## YSc2InN4 [I4/mmm]
PBE results
volume: 12.9 Å³ per atom

## HfTiO4 [P21/c]
PBE results
volume: 11.7 Å³ per atom